First-principles data

MS-PBEl gives Ca₃SnPb₂Se₆ [C2/m] an energy of mixing from CaPbSe2 and CaSnSe2 in the P4/mmm structure of 0.711 meV/atom.